Sc7TaB24O48 (#1) was studied in r2SCAN (remark: the magnetic order is undecided), where its largest atomic magnetic moment equals 0.80 μB, its magnetic polarization J equals 0.03 T and its energy of the lowest non-ferromagnetic order relative to the ferromagnetic state equals 0.0 meV per magnetic atom.
Within r2SCAN, Ti3Mo2Si3 (#38) (remark: the magnetic order is undecided) is found to have a largest atomic magnetic moment of 0.13 μB, a magnetic polarization J of 0.04 T and a magnitude of the spin polarization at the Fermi level of 3 %.